{"formula": "wurtzite AlN", "sg": "P63mc", "case": "Si on Al's site next to a vacancy of N, charge -1, spin 1/2, about Cs symmetry, nucleus: N with 4 Al at 1.86 to 1.93 Å, 3.52 Å from the atom with the most spin, mean of 2 alike", "xc": "HSE06", "p-projected spin magnetization within the atom's PAW sphere [electrons]": 0.030}
{"formula": "amorphous indium-zinc oxide (1:1 In:Zn)", "case": "O atom (bonded to 3 In and 1 Zn at 1.93 to 2.29 Å), no defects, quench #7", "xc": "r2SCAN", "remark": "such values missed their lab check; a learned potential made the glass", "nuclear quadrupole coupling constant C_Q of ¹⁷O [MHz]": 2.24, "electric field gradient asymmetry parameter": 0.87}
{"formula": "Al8SbAs7", "sg": "F-43m, No. 216", "case": "F at an interstitial site, alloy with an ordered atomic arrangement", "xc": "HSE06", "remark": "a lower state may be missing; may be too deep; a charge may not be stable; this method missed its lab check", "(0/−) defect level above the top of the valence band [eV]": 0.28, "(0/−) defect level below the bottom of the conduction band [eV]": 1.39}
{"formula": "a free-standing (111) film of 5 cation layers cut from cubic (Fm-3m) HfO2", "case": "with 1 HF taken up on each face per 44 Å² cell", "xc": "r²SCAN+rVV10", "remark": "not checked against measurements; the film left that phase as it relaxed, and what it became depends on the search", "average M–OH bond length for surface OH coordinated to 2 cations [Å]": 2.23, "average Bader charge per surface OH group with 2 cation neighbors [e]": -0.70}
{"formula": "α-GaN", "case": "Cd atom occupying a Ga lattice site complexed with a F atom occupying a N lattice site, 0 charge state, S = 1/2, symmetry close to C1", "xc": "r²SCAN on HSE06 geometries", "remark": "this charge is never the stable one", "summed spin population Σρ(Cd) [electrons]": 0.10, "summed spin population Σρ(F) [electrons]": 0.12, "summed spin population Σρ(Ga) [electrons]": 0.40, "summed spin population Σρ(N) [electrons]": 0.39}
{"formula": "gaseous Nb(SiMe3)Cl4", "case": "name: tetrachloro(trimethylsilyl)niobium", "xc": "ωB97M-V//ωB97X-D3(BJ)", "remark": "not checked against measurements", "IP_vert [eV]": 8.85, "first adiabatic ionization energy (cation relaxes to a rearranged structure) [eV]": 6.61, "E(neutral) − E(anion) with both at the neutral equilibrium geometry [eV]": 2.24, "EA_adiab [eV]": 2.77, "vertical detachment energy of the anion [eV]": 3.15}
{"formula": "HfZrO4", "sg": "Pc, No. 7", "case": "Al atom occupying a Hf lattice site complexed with an Al atom occupying a Zr lattice site, polar orthorhombic phase, Hf and Zr in alternate (001) planes, charge -1, spin 1/2, about C1 symmetry, nucleus: Al with 6 O at 1.85 to 1.99 Å, part of the defect, 1.99 Å from the atom with the most spin", "xc": "PBEsol on HSE06 geometries", "remark": "this charge is never the stable one", "²⁷Al quadrupolar coupling constant [MHz]": -5.04, "∫(ρ↑ − ρ↓) dV over the atom's Voronoi cell [electrons]": -0.007}
{"formula": "a-HfO2 between two Ti3AlC(001) contacts", "case": "interstitial O (1.2 Å outside the electrode's outer plane; nearest its centre are O at 0.0 Å, Al at 1.8 Å and Hf at 2.0 Å) in a stack", "xc": "PBEsol on r²SCAN geometries", "remark": "atoms' shifts narrowly missed their lab check; one small model of the interface; includes a wider rearrangement of the stack; the stack's own moments are left out", "defect-induced O 1s core-level binding energy shift (initial-state approximation, single atom at 2.9 Å from the defect centre, lower-valued of 2 groups there) [eV]": -0.49, "initial-state O 1s core-level shift (CLS) in binding energy due to the defect for a single atom at 2.9 Å from its centre (higher in value of 2 inequivalent sites there) [eV]": -0.11, "initial-state contribution to the defect-induced Al 2p binding-energy shift of an atom 3.4 Å from the defect's center [eV]": -0.12, "initial-state contribution to the defect-induced Hf 4f binding-energy shift of an atom 3.5 Å from the defect's center [eV]": -0.09, "initial-state contribution to the defect-induced Ti 2p binding-energy shift of an atom 3.6 Å from the defect's center [eV]": -0.04, "initial-state contribution to the defect-induced O 1s binding-energy shift of an atom 3.6 Å from the defect's center [eV]": 0.14}
{"formula": "aqueous oxidation of the Si-Si bond of Si(OH)3-SiH2BH3⁻ (a cluster model of boron-doped silicon) by HO2⁻", "case": "multistep oxidation in 1 M etchant with 3 extra explicit solvent waters", "xc": "ωB97M-V/C-PCM//B3LYP-D4", "remark": "this method missed its lab check; the change with temperature is unreliable; continuum solvation is poor at so high a charge", "log10 of the Eyring rate constant per bond (s⁻¹) at 80 °C and 1 M etchant": 3.5}
{"formula": "initially bare TiO2-terminated tetragonal SrTiO3(001) surface with 2 F in place of each of 2.5 O per nm²", "case": "removal of one surface atom as TiF4(g), surface area of 1.21 nm² per cell", "xc": "HSE06//r²SCAN+rVV10", "remark": "not checked against measurements; an upper bound", "ΔE_removal at the most favorable site found, with any ligands drawn from the surface [eV]": 4.63}
{"formula": "amorphous Ga2O3", "case": "Ga atom (bonded to 4 O; 3.22 Å from the defect) at an O vacancy holding one H (charge +1; as H on metal; the missing O was bonded to 3 Ga; nearest metals Ga at 1.7 Å, Ga at 1.9 Å, Ga at 2.8 Å, Ga at 2.9 Å and Ga at 3.2 Å)", "xc": "r2SCAN", "remark": "such values missed their lab check; a learned potential made the glass", "⁷¹Ga NMR quadrupolar coupling parameter C_Q [MHz]": 17.6, "electric field gradient asymmetry parameter": 0.20}
{"formula": "amorphous gallium-zinc oxide (2:1 Ga:Zn)", "case": "O atom (bonded to 1 Ga and 3 Zn; 3.69 Å from the defect) at an O vacancy holding one H (charge +1; as H on metal; the missing O was bonded to 2 Ga and 1 Zn; nearest metals Ga at 2.1 Å, Zn at 2.4 Å, Ga at 2.5 Å, Ga at 2.6 Å and Zn at 3.2 Å)", "xc": "r2SCAN", "remark": "not checked against measurements; a learned potential made the glass; without the cell's charged background, about 0.2 eV higher per unit of positive charge; with the core hole its sign may differ", "initial-state O 1s core-level shift (CLS) from the mean O binding energy in the defect-free film [eV]": 0.27, "initial-state contribution to the O 1s binding energy shift, referenced to the same atom with no defect present [eV]": -0.12}
{"formula": "Mg substituting for Mo at the coincidence interface of tetragonal MoSi2(110) with Ti-terminated TiN(111)", "case": "solute coverage 1 atom per 0.71 nm², 4:9 coincidence cell, 0.1° rotation, TiN strained 0.9% and 0.6%", "xc": "r2SCAN", "remark": "this method missed its lab check; an idealized interface, with no sites tried inside the TiN; the conductor would break within itself first", "Rice-Wang change in work of separation per solute atom, solute on the MoSi2 fracture surface (negative if embrittling) [eV]": -1.69, "change in interfacial work of separation ΔW_sep per area, solute on the MoSi2 side after fracture [J/m²]": -0.38}
{"formula": "cleavage of Al(CH3)3Cl* into Al(CH3)3* and Cl* on Al/Cu-terminated η2-CuAl(001) (setting with b shortest and a longest)", "xc": "harmonic transition-state theory on RPBE//rev-vdW-DF2", "remark": "the saddle has no imaginary mode on a rigid slab; an earlier saddle may be higher", "log₁₀ of the forward rate constant kf (s⁻¹) at 200 °C": 6.2, "log₁₀ of the forward rate constant kf (s⁻¹) at 300 °C": 7.1, "log₁₀ of the forward rate constant kf (s⁻¹) at 400 °C": 7.7, "lg(k_rev/s⁻¹) at 300 °C, site-normalised, unit coverages": 5.8}
{"formula": "polar orthorhombic (Pca21) HfO2 with Y on 3.12% of the cation sites and H on 1.56% of the anion sites", "case": "stress-free, Hf31YO63H SQS supercell, one configuration", "xc": "LDA", "remark": "not checked against measurements", "a-axis lattice constant [Å]": 5.185, "unit-cell edge b [Å]": 4.985, "lattice constant c [Å]": 5.007}
{"formula": "antiparallel bilayer of MgBr2 on GaSe midway between AbbA BaC and AbbA CbA stacking", "case": "stacking listed bottom to top, anions in uppercase, layers strained to a common in-plane lattice constant", "xc": "optB86b-vdW", "remark": "not checked against measurements; sensitive to the choice of valence shells", "relative energy ΔE referenced to AbbA BaC stacking [meV per unit cell]": 11.12, "d_int (distance between the layers' facing atomic planes) [Å]": 3.370}